Simulation summary

SrBi2O4 (C2/c, No. 15)
functional: r2SCAN+U
shear modulus G: 17 GPa
E-modulus: 42 GPa

Lu2Hf2ZrC2N3 (I4/mmm, No. 139)
functional: r2SCAN meta-GGA
calculated density: 11.32 g/cm^3
energy above the convex hull of competing phases: 35 meV/atom
crystal binding energy relative to isolated atoms: 7.31 eV per atom
DOS at the Fermi level: 0.14 per eV per atom